Simulation summary

formula & symmetry & case & method & remark & result \\
\hline
a parallel bilayer of BN sliding from Ab Bc to Ab Ca stacking & - & under a vertical pressure of 4 GPa, sites lettered from the bottom, anions in capitals & optB86b-vdW & not checked against measurements; sensitive to the choice of valence shells & sliding barrier 9.24 meV per unit cell; sliding barrier per area 1.694 meV/Å²; peak interlayer shear stress 581 MPa \\
polar orthorhombic (Pca21) HfO2 with Zr on 50% of the cation sites, with the dopants filling adjacent cation planes in turn, normal to the polar phase's a axis & - & stress-free, Hf16Zr16O64 cell, uniform polarization reversal with oxygen crossing the cation planes, through Pbcm & r2SCAN+rVV10 & - & mean travel of the anions relative to the cations 0.690 Å; effective charge of an anion over its travel -2.03 e \\
gaseous Mo(SiH3O)(OH)Br2 & - & - & ωB97M-V//ωB97X-D3(BJ) & - & ground-state spin multiplicity 3 \\
gas-phase reaction Al(CH3CH(CH3)O)(CH3)2 + SiF(OSiH3)3 → Al(CH3)2F + Si(OSiH3)3(OCH(CH3)2) & - & second reactant: a molecular model of a fluoride; surface modeled: silica & collision theory for hard spheres 5 Å across & not checked against measurements; no saddle was found, and the real rate may be far lower; the pair has a much lower bound form, so the molecule may stay on the site instead; a second search found a slower path, over a saddle & log10 of an upper bound on the rate constant in cm³ molecule⁻¹ s⁻¹ (100 °C, high-pressure limit) -9.6; log10 of an upper bound on the rate constant in cm³ molecule⁻¹ s⁻¹ (200 °C, high-pressure limit) -9.5; log10 of an upper bound on the rate constant in cm³ molecule⁻¹ s⁻¹ (300 °C, high-pressure limit) -9.5; log10 of an upper bound on the rate constant in cm³ molecule⁻¹ s⁻¹ (400 °C, high-pressure limit) -9.5 \\
MoF2 adsorbed on Si-terminated tetragonal MoSi2(112) & - & - & rev-vdW-DF2 & this method missed its lab check; the surface itself rearranges; some starts fell apart, so it may be short-lived & formation energy (against Mo(s), HF(g) and H2(g)) -0.66 eV \\
TiSi2 & Fddd & C54 structure, axes b < a < c, in uniaxial strain normal to (100), lateral lattice held & r2SCAN & - & strain energy (at 1.2% tensile strain) 2.0 meV/atom; strain energy (at 3% tensile strain) 11.9 meV/atom; strain energy (at 6% tensile strain) 43.3 meV/atom; strain energy (at 9% tensile strain) 88.6 meV/atom; strain energy (at 10.5% tensile strain) 114.9 meV/atom; strain energy (at 11.2% tensile strain) 128.5 meV/atom \\
amorphous 1:2:1 indium-gallium-zinc oxide & - & O atom (bonded to 1 In and 2 Ga at 1.85 to 2.13 Å), defect-free, quenched sample 3 & HSE06 on r2SCAN geometries & such values missed their lab check; a learned potential made the glass & quadrupole coupling C_Q of ¹⁷O 4.55 MHz \\
sinoite (Si2N2O) & - & Fe(Si), charge -1, spin 5/2, about C1 symmetry, nucleus: N with 2 Si at 1.67 to 1.68 Å and 1 Fe at 1.89 Å, 1.89 Å from the atom with the most spin & DD-PBE0 on HSE06 geometries & the sign means little, as η is near 1 & quadrupole coupling eQVzz/h of ¹⁴N -1.18 MHz \\
bare Pt(111) & - & reaction Si(nPr)(OMe)3 → C6H15O3Si* + H* (by C-H scission; Si(nPr)(OMe)3 = trimethoxy(propyl)silane), 1.07 nm² cell, gas at 10 Pa & transition-state theory on optB88-vdW//r2SCAN+rVV10 & r2SCAN+rVV10 missed its lab check on sticking probabilities; assumes that the H is carried off; its electronic state is in doubt; with estimated vibrations & log10 of the net rate per site in s⁻¹, ignoring competing reactions (150 °C) 1.9; log10 of the net rate per site in s⁻¹, ignoring competing reactions (250 °C) 1.0; log10 of the net rate per site in s⁻¹, ignoring competing reactions (350 °C) 0.3; log10 of the net rate per site in s⁻¹, ignoring competing reactions (450 °C) -0.1 \\
B1 P1 & No. 216 & shifted (110) antiphase boundary, repeated every 30 Å & r2SCAN & not checked against measurements & computed band gap narrowing 0.175 eV; valence band edge relative to the perfect crystal's 0.150 eV; conduction band edge relative to the perfect crystal's -0.025 eV \\
Hf(N(CH3)2)(NH3) adsorbed on Hf/N-terminated HfN(100) & - & - & r2SCAN+rVV10//rev-vdW-DF2 & the same calculation in rev-vdW-DF2 missed its lab check; the program warned about an electronic state & formation energy (against Hf(s), CH4(g), NH3(g) and H2(g)) 0.80 eV \\
reaction Ru(PF3)5(g) + 15/2 H2(g) + 5 NH3(g) → Ru(s) + 5/2 N2(g) + 5 PH3(g) + 15 HF(g) & - & - & ωB97M-V with measured sublimation enthalpies & this method missed its lab check & reaction enthalpy at 298 K 12.50 eV \\
the gas-phase dissociative ionization e⁻ + HtBu-amd → (CH3)2CNHC(CH3)NC(CH3)3 + CH3⁺ + 2 e⁻ & - & parent molecule: N,N'-di-tert-butylacetamidine & B2GP-PLYP-D3(BJ)//ωB97X-D3(BJ) & this method's mean absolute error is over its lab check's limit & thermochemical threshold energy at 0 K 13.20 eV \\
Si & No. 227 & B substituting for Si at an undissociated screw dislocation, Burgers vector 1/2⟨110⟩, line along ⟨110⟩, core structure: glide set, reconstructed with a double period, one defect per 15.4 Å of line & HSE06 on r2SCAN geometries & the same calculation in r2SCAN missed its lab check & binding energy to the dislocation (positive if they attract, Fermi level 0.22 eV above the valence band) 0.07 eV; binding energy to the dislocation (positive if they attract, Fermi level 0.95 eV above the valence band) 0.07 eV \\
gas-phase dissociative ionization e⁻ + IrCp(CO)(NCMe) → Ir(CO)(NCMe) + Cp⁺ + 2 e⁻ & - & NCMe: acetonitrile & B2GP-PLYP-D3(BJ)//ωB97X-D3(BJ) & not checked against measurements & thermochemical threshold energy at 0 K 11.52 eV \\
Ni1 Si1 & No. 62 & Pt randomly substituted for Ni, 12.0 per 100 lattice sites, or 24% of the Ni sites & PBEsol & - & density of states at the Fermi level 0.28 states/(eV atom) \\
amorphous 2:1:1 indium-gallium-zinc oxide & - & Zn atom (neighbours O at 1.91, 1.93 and 1.99 Å; H at 1.66 Å; nearest metal Zn at 2.74 Å; 1.66 Å from the defect) at an O vacancy holding one H (charge -1; as H on metal; the missing O was bonded to 2 In and 2 Zn; nearest metals Zn at 1.5 Å, Zn at 2.1 Å, In at 2.5 Å, In at 2.5 Å and In at 2.9 Å) & r2SCAN ΔSCF & not checked against measurements; a learned potential made the glass; it may ionize in a larger cell; metals trap two of the electrons, and in HSE06 such forms are almost never as stable as charge +1; includes a lasting rearrangement of the glass; without the cell's charged background, about 0.2 eV higher per unit of positive charge & core-level Zn 2p binding-energy shift (relative to its element's mean in the defect-free film) -0.11 eV \\
the reactant complex of the gas-phase reaction WF6 + Si(NH2)4 → W(NH2)F5 + SiF(NH2)3 & - & singlet; second reactant: a molecular model of an amino group; surface modeled: silicon nitride & ωB97X-D3(BJ) & - & Si-F distance (bond that the reaction forms) 2.87 Å; Si-F Mayer bond order (bond that the reaction forms) 0.03 \\
reaction MeCpH* → (MeCp)* + H* on Ir(211) & - & MeCpH: 1-methylcyclopentadiene & r2SCAN+rVV10//rev-vdW-DF2 & not checked against measurements & reaction energy (each species adsorbed separately) -0.39 eV \\
the MnP-type PtSi(010) / 7 atomic planes of Ta-terminated rock-salt TaN(111) / MnP-type PtSi(010) junction & - & listed from the bottom up, matched at 1:4:1 surface cells, strained by up to 2.9%, each crystal's close-packed rows turned from the last one's by 15° then 15° & r2SCAN & an idealized interface; a layer is distorted or partly rebuilt & interlayer spacing (between the lower PtSi and the TaN) 2.19 Å; shortest Si-N distance (between the lower PtSi and the TaN) 3.29 Å; shortest Si-Ta distance (between the lower PtSi and the TaN) 2.59 Å; shortest Pt-N distance (between the lower PtSi and the TaN) 3.48 Å; shortest Pt-Ta distance (between the lower PtSi and the TaN) 2.67 Å \\
4H-SiC & P63mc & Fe on Si's site, 4H polytype, charge -1, spin 5/2, on the hexagonal site of Si, about C3v symmetry, nucleus: Si with 4 C at 1.84 to 1.90 Å, 3.08 Å from the atom with the most spin, mean of 6 alike & DD-PBE0 on HSE06 geometries & the isotropic part lacks core polarization & isotropic ²⁹Si hyperfine coupling a -4.24 MHz; axial ²⁹Si hyperfine coupling b (A∥ = a + 2b) -0.61 MHz \\
gaseous Zr(OEt)3 & - & name: triethoxozirconium & ωB97X-D3(BJ) & - & zero-point energy 5.734 eV \\
Ti(NH3)Br2*-to-Ti(HBr)(NH2)Br* step over the N/Ti-terminated TiN(100) facet & - & - & harmonic transition-state theory on RPBE//rev-vdW-DF2 & - & log10 of the forward rate constant in s⁻¹ (200 °C) -2.4; log10 of the forward rate constant in s⁻¹ (300 °C) 0.4; log10 of the forward rate constant in s⁻¹ (400 °C) 2.3; log10 of the backward rate constant in s⁻¹ (300 °C) 11.8 \\
monoclinic HfO2 & No. 14 & N(O), charge 0, spin 1/2, on the O site with 3 Hf at a mean 2.08 Å, about C1 symmetry, nucleus: O with 4 Hf at 2.14 to 2.26 Å, 2.95 Å from the atom with the most spin & r2SCAN on HSE06 geometries & this charge is never the stable one & quadrupole coupling eQVzz/h of ¹⁷O -0.70 MHz; net spin on the atom (in its Voronoi cell) 0.017 electrons \\
rock-salt MgO & - & B(O), charge +3, B relaxed off the site, like an interstitial beside a vacancy & r2SCAN & - & distance from B to Mg (the 5th to 7th nearest Mg among the neighbors of B and of its starting site) 3.59 Å; stretching force constant between B and Mg (the 5th to 7th nearest Mg among the neighbors of B and of its starting site) 0.6 eV/Å² \\
β-Si3N4(0001) with 6.0 NH2/nm² and 6.0 NH/nm² & - & band of the rock of NH2 bonded to Si (7 modes per cell) at the reacting site before the step N-H* + MoCl5 → N-MoCl4* + HCl, 1.5 nm² cell & rev-vdW-DF2 & such values missed their lab check in r2SCAN+rVV10 & harmonic wavenumber (intensity-weighted mean) 853 cm-1 \\
reaction Ru(acac)2(CO)2* → Ru(CH3C(O)CC(CH3)O)(acac)(CO)2* + H* on Al-terminated RuAl(100) & - & acac: acetylacetonate & harmonic transition-state theory on r2SCAN+rVV10//rev-vdW-DF2 & the same calculation in rev-vdW-DF2 missed its lab check on barriers & log10 of the forward rate constant in s⁻¹ (200 °C) 6.5; log10 of the forward rate constant in s⁻¹ (300 °C) 7.7; log10 of the forward rate constant in s⁻¹ (400 °C) 8.6; log10 of the reaction probability per collision from the gas (300 °C) 0.0 \\
LiMg2Ga & Fm-3m & r2SCAN structure & HSE06 + Boltzmann transport with a constant mean free path & not checked against measurements & transverse orbital magnetoresistance Δρ/ρ (averaged over three axes, with field times mean free path at 100 T nm) 2.8 %; transverse orbital magnetoresistance Δρ/ρ (averaged over three axes, with field times mean free path at 1000 T nm) 92 %; longitudinal orbital magnetoresistance Δρ/ρ (averaged over three axes, with field times mean free path at 100 T nm) 1.5 %; longitudinal orbital magnetoresistance Δρ/ρ (averaged over three axes, with field times mean free path at 1000 T nm) 32 % \\
N on O's site in amorphous In-Ga-Zn oxide (In:Ga:Zn = 3:1:1) & - & at an O site originally bonded to In at 2.10 Å, In at 2.18 Å, In at 2.23 Å, In at 2.40 Å, Fermi level at the conduction band minimum, against ½N2 and ½O2 & HSE06 & a learned potential made the glass; not checked against measurements, and a related check on crystals missed; a single hole may be bound too weakly; one site in one model & formation energy (charge 0) 4.85 eV \\
Ag monomer on W(110) & - & unreacted with the surface & PBEsol & the same calculation in r2SCAN+rVV10 missed its lab check & binding energy against the free atom (positive if bound) 3.11 eV \\
wurtzite GaN & No. 186 & diffusion of the La(Ga)-V(Ga) complex, path: the lowest for long-range travel within one plane, charge -3 & PBEsol & not checked against measurements & migration barrier 2.61 eV \\
gas-phase dissociation SiMeI⁻ → SiI⁻ + CH3 & - & - & ωB97M-V//ωB97X-D3(BJ) & not checked against measurements & dissociation energy at 0 K 2.79 eV \\